First-principles data

compound & symmetry & theory & energy of formation [eV/atom] \\
\hline
Y2Ge3N4 & P21/c & r2SCAN & -0.84 \\
AgCo$_{2}$O$_{4}$ & R$\bar{3}$m, No. 166 & r²SCAN+U & -0.86 \\